Simulation summary

When a Ga atom (bonded to 4 O; 3.39 Å from the defect) at an O vacancy holding two H (charge 0; as two H on metals; the missing O was bonded to 1 Ga and 2 Zn; nearest metals Ga at 1.8 Å, Zn at 2.0 Å, Zn at 2.8 Å, In at 2.9 Å and Ga at 3.7 Å) in a-InGaZnO4 at a low density of 4.75 g/cm³ is calculated with r2SCAN (remark: not checked against measurements; a learned potential made the glass; with the core hole its sign may differ), the initial-state Ga 1s binding-energy shift (relative to its element's mean in the defect-free film) is 0.38 eV and the initial-state Ga 1s binding-energy shift (relative to the same atom without the defect) is -0.28 eV.